DFT results

## CsHO [Cmc21], -1.5% biaxial strain in the (001) plane
r2SCAN meta-GGA results
lattice parameter along the a axis: 4.268 Å
lattice parameter b: 11.24 Å
cell length c: 4.573 Å
crystallographic density Dx: 4.538 g/cm^3
mean nearest-neighbour distance: 1.627 Å
smallest first-neighbour distance of hydrogen: 0.971 Å

## Ba2ZrFeO6 [Fm-3m]
HSE06 hybrid DFT results
heat of formation: -2.65 eV/atom